## GeSSe [P3m1]
DFT (LDA) results
elastic stiffness coefficient c44: 10.84 GPa
ν (Hill average): 0.287